Within r2SCAN+rVV10, a B atom (bonded to 3 C, and to N of the surface) of intact adsorbed BMe3 on clean TiN(100) (coverage 0.86 per nm²) is found to have a minimum B–C bond length of 1.64 Å, a maximum bond distance r_max(B–C) of 1.67 Å, a length of the B-N bond to the substrate of 1.69 Å and a height h above the top non-H atom of the adsorbate-free slab of 1.8 Å.